Calculated properties

| compound | case | method | remark | result |
|---|---|---|---|---|
| reaction NiCl* → Ni* + Cl* on Al/Ni-terminated NiAl(110) precovered with 6.4 CH per nm² | slab area 0.94 × 10⁻¹⁴ cm² per cell | rev-vdW-DF2 | the layer has a lower arrangement that the search missed; counts from the reactant's rearranged layer | Ni-Cl distance in the transition state (breaking bond) 2.80 Å; magnitude of the transition state's imaginary frequency (rigid slab) 61 cm-1; net Bader charge on the adsorbate in the transition state -0.61 e; zero-point correction to the forward barrier -0.01 eV |
| the reaction NiCl* + H* → Ni* + HCl* on Ni-terminated δ-Ni2Si(100) (axes b < a < c) | - | rev-vdW-DF2 | the saddle is mainly another motion than the bond's breaking | Ni-Cl distance in the transition state (breaking bond) 4.49 Å; Cl-H distance in the transition state (forming bond) 1.39 Å; magnitude of the transition state's imaginary frequency (rigid slab) 141 cm-1; net Bader charge on the adsorbate in the transition state -0.18 e; zero-point correction to the forward barrier -0.03 eV |
| reaction Ni(tmeda)Cl2* → Ni(tmeda)Cl* + Cl* on Ni/Si-terminated NiSi(111) | tmeda: tetramethylethylenediamine | rev-vdW-DF2 | it probably has a faster way to split; further bonds break past the saddle | Ni-Cl distance in the transition state (breaking bond) 3.20 Å; magnitude of the transition state's imaginary frequency (rigid slab) 37 cm-1; net Bader charge on the adsorbate in the transition state -0.68 e; zero-point correction to the forward barrier -0.01 eV |
| the reaction Ni(tmeda)Cl* → Ni(tmeda)* + Cl* on Si-terminated NiSi2(111) | tmeda: tetramethylethylenediamine | rev-vdW-DF2 | the barrier may be far too high, as the path may not begin at the reactant's lowest pose | Ni-Cl distance in the transition state (breaking bond) 3.42 Å; magnitude of the transition state's imaginary frequency (rigid slab) 7 cm-1; net Bader charge on the adsorbate in the transition state -0.57 e; zero-point correction to the forward barrier -0.05 eV |